Calculated properties

compound, symmetry, method, ε_inf, refractive index, optical anisotropy Δn, optical reflectivity at photon energies below E_g, optical polarizability [Å³ per formula unit]
ScOF, P2₁/c, HSE, 3.10, 1.76, 0.108, 0.076, 3.62